DFT results

1. orthorhombic SrCoAl<sub>4</sub> (space group Pmma): r²SCAN heat of formation -0.36 eV atom⁻¹
2. tetragonal LiCd<sub>2</sub>InS<sub>4</sub> (space group I-42m): r²SCAN heat of formation -0.97 eV atom⁻¹
3. Ag2TaSe4 (space group P-42m): r2SCAN+rVV10 heat of formation -0.37 eV atom⁻¹
4. tetragonal Ti<sub>4</sub>Fe<sub>3</sub>Pd (space group P4/mmm): r²SCAN heat of formation -0.28 eV atom⁻¹
5. tetragonal NbFeIr<sub>2</sub> (space group P4/mmm): r²SCAN heat of formation -0.46 eV atom⁻¹
6. Ba2ScZrS6 (space group P21/c): r2SCAN+rVV10 heat of formation -2.07 eV atom⁻¹
7. orthorhombic NbV<sub>3</sub>Ru<sub>2</sub> (space group Cmmm): r²SCAN heat of formation -0.29 eV atom⁻¹
8. RbSrPdF6 (space group Imma): r²SCAN heat of formation -2.78 eV atom⁻¹
9. Gd2CrSbO7 (space group Imma): r2SCAN+U heat of formation -2.91 eV atom⁻¹
10. monoclinic Fe<sub>3</sub>Ni<sub>2</sub>Pt<sub>4</sub> (space group C2/m): r²SCAN heat of formation -0.27 eV atom⁻¹
11. orthorhombic Bi<sub>2</sub>InO<sub>5</sub> (space group Pnma): r²SCAN heat of formation -1.30 eV atom⁻¹
12. Sc2Mg2Cu2AuZn (space group P-4m2): r²SCAN heat of formation -0.38 eV atom⁻¹
13. tetragonal Cu<sub>2</sub>AgAl<sub>2</sub> (space group P4/mbm): r²SCAN heat of formation -0.09 eV atom⁻¹
14. orthorhombic indium(I) tetrafluoroborate (InBF<sub>4</sub>) (space group Pmn2<sub>1</sub>): r²SCAN heat of formation -2.71 eV atom⁻¹
15. hexagonal Sc<sub>2</sub>Ir<sub>3</sub>Al (space group P6<sub>3</sub>/mmc): r²SCAN heat of formation -1.02 eV atom⁻¹
16. RbAu2SbSe4 (space group I222): r2SCAN+rVV10 heat of formation -0.39 eV atom⁻¹
17. hexagonal Ce<sub>2</sub>ThSi<sub>6</sub> (space group P6/mmm): r²SCAN heat of formation -0.66 eV atom⁻¹
18. C8H16HgN6S2 (space group C2/c): r2SCAN+rVV10 heat of formation -0.07 eV atom⁻¹
19. La3YAs4 (space group Cmmm): r2SCAN+rVV10 heat of formation -1.82 eV atom⁻¹
20. hexagonal Y<sub>6</sub>RhIn<sub>2</sub> (space group P-62m): r²SCAN heat of formation -0.55 eV atom⁻¹
21. orthorhombic K<sub>4</sub>BaSi<sub>3</sub>O<sub>9</sub> (space group Ama2): r²SCAN heat of formation -2.75 eV atom⁻¹
22. Sr<sub>3</sub>Sc<sub>2</sub>Ge<sub>3</sub>O<sub>12</sub> garnet: r²SCAN heat of formation -2.90 eV atom⁻¹
23. orthorhombic aluminum tantalate (AlTaO<sub>4</sub>) (space group Cmmm): r²SCAN heat of formation -3.15 eV atom⁻¹
24. monoclinic Na<sub>2</sub>MgO<sub>2</sub> (space group P2<sub>1</sub>/c): r²SCAN heat of formation -1.97 eV atom⁻¹
25. trigonal KAgTcCl<sub>6</sub> (space group P-31c): r2SCAN+rVV10 heat of formation -1.26 eV atom⁻¹
26. rhombohedral PdAuSe<sub>2</sub> (space group R-3m): r²SCAN heat of formation -0.17 eV atom⁻¹
27. tetragonal Sr<sub>2</sub>Zn<sub>3</sub>InAl<sub>4</sub> (space group P-4m2): r²SCAN heat of formation -0.31 eV atom⁻¹
28. rhombohedral Ti<sub>2</sub>PdCu<sub>2</sub>Zn<sub>2</sub> (space group R-3m): r²SCAN heat of formation -0.25 eV atom⁻¹
29. tetragonal NiPd<sub>5</sub>Zn<sub>4</sub> (space group P4/mmm): r²SCAN heat of formation -0.47 eV atom⁻¹
30. L12 LuPt<sub>3</sub> (space group Pm-3m): r²SCAN heat of formation -1.12 eV atom⁻¹
31. rhombohedral HfH<sub>2</sub>Te (space group R3m): r²SCAN heat of formation -0.59 eV atom⁻¹
32. Ag2CuPdBr6 (space group P1): r2SCAN+rVV10 heat of formation -0.37 eV atom⁻¹